Calculated properties

Calculations on ScV2Pt9 [P4/mmm, no. 123] with DFT (r2SCAN) yield a DOS(EF) (with SOC) of 0.83 per eV per atom and a cohesive energy Ec including the spin-orbit interaction of 5.66 eV/atom.

Calculations on HfZr2Mn9 [P3m1] with DFT (r2SCAN) yield a DOS(EF) (with SOC) of 0.71 per eV per atom and a cohesive energy Ec including the spin-orbit interaction of 3.95 eV/atom.

With DFT (r2SCAN), we obtain for Ca3Pt4Ge4 [Immm, no. 71] a DOS(EF) (with SOC) of 0.40 per eV per atom.

Calculations on Mg8Pd2Sn [Imm2, no. 44] with DFT (r2SCAN) yield a DOS(EF) (with SOC) of 0.29 per eV per atom.